First-principles data

At the r²SCAN+rVV10 level, rhombohedral PbSnTe2 (R3m) shows a shear modulus of 14.4 GPa, an elastic modulus of 37.2 GPa, a Poisson's ratio ν of 0.29, a density of 7.06 g cm⁻³, a bulk modulus B of 28.5 GPa and a Ranganathan–Ostoja-Starzewski anisotropy index of 0.68.
According to r²SCAN+rVV10, monoclinic Na2LiGdI6 (C2) has a Gd 5d orbital occupancy per atom of 1.8, a Gd 4f orbital occupancy per atom of 7.1, a normalized first moment of the occupied Gd 4f projected density of states about the VBM of -4.46 eV, an I 5p orbital occupancy per atom of 5.5 and a normalized first moment of the occupied I 5p projected density of states about the VBM of -1.20 eV.
According to r²SCAN+rVV10, orthorhombic Rb3IrO2 (Pnnm) has a spin-orbit-corrected cohesive energy E_coh of 3.51 eV atom⁻¹.
At the r²SCAN+rVV10 level, monoclinic NdCl3·6H2O (P2/c) (remark: 4f levels left out) shows a hydrostatic pressure coefficient of the energy gap of 120 meV/GPa, a calculated band-gap deformation potential dE_g/d ln V of -3.05 eV, a calculated volume deformation potential of the minimum direct band gap of -3.43 eV and a bulk modulus B of 25.4 GPa.
According to r2SCAN, tetragonal Rh2NbSi (P4/mmm) has a cell volume per atom of 14.0 Å3/atom.
According to r²SCAN+SOC, monoclinic LuNbO4 (C2/m) has a valence-band spin-splitting energy of 0.00 meV, a linear spin-splitting coefficient for holes of 0.00 eV Å, a conduction-electron spin splitting of 0.00 meV and a conduction band spin splitting parameter αc of 0.00 eV Å.
At the r²SCAN+U level, triclinic Ca3Co4O9 (P1) shows a shortest Co–O distance of 1.76 Å and a shortest Ca–O distance of 2.27 Å.
According to r2SCAN, orthorhombic La3Co4Si4 (Immm) has an average Bader charge of La of 1.47 e, an average Bader charge of Co of -0.56 e and an average Bader charge of Si of -0.54 e.